DFT-r2SCAN gives Hg2Zn2Se3Te [Cm] (+2.4% biaxial strain in the (001) plane, other dimensions held) a min. optical phonon freq. at Γ (imag. as negative) of 23.71 cm-1. DFT-PBEsol predicts that Pb4SnSTe4 [R-3m] has a ρ of 7.916 g/cm3, a mean NN distance of 3.121 Å, a unit-cell parameter a of 4.456 Å, a length of lattice vector c of 54.54 Å and an average of the 6 shortest interatomic distances from the Sn site of 3.139 Å. DFT-r2SCAN gives TaNb3Mn2 [Fmm2] a net magnetization of 0.5 μB/atom. SevenNet-l3i5 (machine-learned potential) gives HfSe [F-43m] a mean atomic volume of 27 Å3/atom. DFT-HSE06 gives In3Al2GaP5Bi [Cm] a calculated energy gap of 0.7 eV. DFT-HSE06 predicts that V5Zn [Cmmm] has a mean atomic volume of 13 Å3/atom. HISS predicts that IrAlF6 [R-3] has a calculated energy gap of 5.8 eV. PET-OMAD-S (machine-learned potential) predicts that Sc6In2CN [Fm-3m] has an E_form of -1.0 eV atom⁻¹. DFT-PBEsol predicts that CoNi2Pt3Cu6 [C2/m] has a bulk modulus of 211 GPa. DFT-PBEsol predicts that KTiF5 [Immm] (remark: without LO-TO splitting) has a highest phonon wavenumber at q = 0 (without LO–TO splitting) of 649 cm-1. r²SCAN+SOC predicts that HfTiZr6Pd4 [I4mm] has a near-Fermi-level density of states (DOS, window half-width ≈ 0.4 eV) of 0.693 states/eV per atom and a mixing energy relative to HfZr3Pd2 and TiZr3Pd2 in the P4mm structure of 3.647 meV/atom. PET-OMAD-S (machine-learned potential) gives Ga3NSb2 [I-4m2] (remark: without LO-TO splitting) a highest phonon wavenumber at q = 0 (without LO–TO splitting) of 382 cm-1. DFT-HSE06 gives Zn6Se5O [Pm] (on the lattice of Zn6S5O) a calculated min. direct gap of 1.235 eV. vdW-DF3-opt1 predicts that MgHgSnPbP4 [I-4] has an E_form of 0.0 eV atom⁻¹. DFT-HSE06 predicts that moncheite (platinum ditelluride) has a min. optical phonon freq. at Γ (imag. as negative) of 116.8 cm-1. DFT-HSE06 predicts that SrMgO2 [I4_1/amd] has a calculated min. direct gap of 4.903 eV.